DFT results

Ag2CuSbTe4 in Cmmm, orthorhombic was studied in hybrid DFT (HSE06), where its density of states within about 0.4 eV of the Fermi level equals 0.394 states/eV per atom and its highest zone-centre vibration of the computed cell equals 141.4 cm⁻¹.
In2CdMg9 in P-3m1, trigonal was studied in DFT-LDA, where its density of states within about 0.4 eV of the Fermi level equals 0.417 states/eV per atom.
Within DFT (r2SCAN), Al3InBa in F222, orthorhombic (remark: doubtful) is found to have a density of states within about 0.4 eV of the Fermi level of 0.256 states/eV per atom.
Within DFT-LDA, CuCN2 in Cmcm, orthorhombic is found to have a density of states within about 0.4 eV of the Fermi level of 0.545 states/eV per atom.
SrPt4Ag in F-43m was studied in hybrid DFT (HSE06), where its density of states within about 0.4 eV of the Fermi level equals 0.436 states/eV per atom and its highest zone-centre vibration of the computed cell equals 222.9 cm⁻¹.
Within HISS, TiTa2Si3C6 in P3m1, trigonal (shear strain of +1.2% between the [0001] and [11-20] directions) is found to have a density of states within about 0.4 eV of the Fermi level of 0.237 states/eV per atom, an energy relative to the unstrained cell of 0.251 meV/atom and a shear stress of 0.709 GPa.
Within DFT (r2SCAN), SnAg2 in P-1, triclinic is found to have a density of states within about 0.4 eV of the Fermi level of 0.311 states/eV per atom.
Within BLYP, AuAgIr2Hf8 in I4/mmm, tetragonal is found to have a density of states within about 0.4 eV of the Fermi level of 0.602 states/eV per atom.
Within DFT-LDA, SbN2Se2 in C2/m, monoclinic is found to have a density of states within about 0.4 eV of the Fermi level of 0.309 states/eV per atom.
Y6Sb3Te2Se in C2/m, monoclinic was studied in hybrid DFT (HSE06), where its density of states within about 0.4 eV of the Fermi level equals 0.332 states/eV per atom.
Within DFT (PBEsol), La4Pd3O8 in I4/mmm (-0.8% biaxial strain in the (001) plane) is found to have a density of states within about 0.4 eV of the Fermi level of 0.154 states/eV per atom, an energy relative to the unstrained cell of 2.438 meV/atom and a mean in-plane stress, positive in tension of -3.376 GPa.
Within r2SCAN+SOC, A15 InNb3 is found to have a density of states within about 0.4 eV of the Fermi level of 1.264 states/eV per atom.
PdPt2Fe3 in P4/mmm, tetragonal was studied in optPBE-vdW, where its density of states within about 0.4 eV of the Fermi level equals 0.806 states/eV per atom, its spin polarisation near the Fermi level equals -48.64 % and its largest spin moment on one atom equals 2.936 μB.
Within DFT (r2SCAN), Al2Cu3AgNi in Cm, monoclinic is found to have a density of states within about 0.4 eV of the Fermi level of 0.303 states/eV per atom and a highest zone-centre vibration of the computed cell of 326.5 cm⁻¹.
Within r2SCAN+SOC, Cu2Zr8InMg in I4/mmm, tetragonal is found to have a density of states within about 0.4 eV of the Fermi level of 0.790 states/eV per atom.
Mn2FeCoAl8 in I4/mmm was studied in WC, where its density of states within about 0.4 eV of the Fermi level equals 0.531 states/eV per atom, its spin polarisation near the Fermi level equals -27.94 % and its largest spin moment on one atom equals 1.029 μB.
BaZn2Bi2 in Fmmm was studied in rev-vdW-DF2, where its density of states within about 0.4 eV of the Fermi level equals 0.282 states/eV per atom.
Al2GaInN3As in Pm, monoclinic was studied in hybrid DFT (HSE06), where its density of states within about 0.4 eV of the Fermi level equals 0.053 states/eV per atom, its highest zone-centre vibration of the computed cell equals 615.4 cm⁻¹ and its energy of mixing from Ga2Al2N3As and In2Al2N3As in the Pm structure equals 55.06 meV/atom.
Within WC, NbTaN2 in P-62m, hexagonal is found to have a density of states within about 0.4 eV of the Fermi level of 0.112 states/eV per atom.
Mg2HfZr3In6 in I4mm (at 1.5 GPa) was studied in DFT (PBEsol), where its density of states within about 0.4 eV of the Fermi level equals 0.547 states/eV per atom.
WTi3N2 in Imma, orthorhombic was studied in DFT-LDA, where its density of states within about 0.4 eV of the Fermi level equals 0.639 states/eV per atom.
Within r2SCAN+D3(BJ)-ATM, TiZr2Te2 in Cmcm, orthorhombic is found to have a density of states within about 0.4 eV of the Fermi level of 0.632 states/eV per atom and an energy of mixing from Zr3Te2 and Ti3Te2 in the I4/mmm structure of 39.69 meV/atom.
Within DFT (r2SCAN), WV in R-3m, rhombohedral ((4,4) superlattice) is found to have a density of states within about 0.4 eV of the Fermi level of 0.875 states/eV per atom.
Within hybrid DFT (HSE06), Nb6RhPt in Pm-3 is found to have a density of states within about 0.4 eV of the Fermi level of 0.693 states/eV per atom.